Computed values

When gaseous Si(vinyl)2 (name: divinylsilicon) is calculated with G0W0@ωB97X-D3(BJ)//ωB97X-D3(BJ) (remark: not checked against measurements), the binding energy of occupied level 12 (counted from the highest, with levels of like energy grouped) is 24.4 eV.